First-principles data

hydrogen bromide phase III in Cmc2_1, #36, at 1.5 GPa
functional: SCAN0
theoretical minimum direct band gap: 6.987 eV

AlB5N6 in P3m1
functional: revTPSS
theoretical minimum direct band gap: 4.713 eV

CsAuF6 in R-3
functional: r²SCAN+D3(BJ)-ATM
theoretical minimum direct band gap: 2.940 eV

AsB3GaSb3 in Pmm2, #25
functional: vdW-DF3-opt1
theoretical minimum direct band gap: 0.579 eV